Calculated properties

Ba2 Mn1 Sb4 Ti1 (100) (I-4m2), film 4.4 angstroms in thickness by DFT-PBE → density of states within about 0.2 eV of the Fermi level 0.507 states/eV per atom, spin polarisation near the Fermi level -13.62 %, largest spin moment on one atom 3.556 μB